First-principles data

## InPd2La2(100) (P4/mbm, tetragonal), d_slab = 7.8 Å
hybrid DFT (HSE06) results
remark: doubtful
density of electronic states g(E) within roughly 0.2 eV on either side of the Fermi level: 0.505 states/eV per atom

## Rh5Sr2Ge4 (Fmmm, orthorhombic), neutral germanium-on-rhodium antisite (Ge_Rh) (site 3 of 3), supercell of 33 atoms
DFT (PBEsol) results
density of electronic states g(E) within roughly 0.4 eV on either side of the Fermi level: 0.405 states/eV per atom